Calculated properties

r2SCAN+U predicts that NiMnTi2O6 (space group R3) has a computed least direct gap of 2.20 eV. DFT-r2SCAN predicts that Nb8Ge (space group Fmmm) has a shear modulus of 45 GPa and a Young's modulus of 125 GPa. DFT-r2SCAN gives Co8Ge (space group I4/mmm, No. 139) a formation energy of 0.03 eV per atom. r2SCAN+U predicts that Sr4NiO5 (space group Pmmn) has a magnetic moment of 0.00 μB per atom.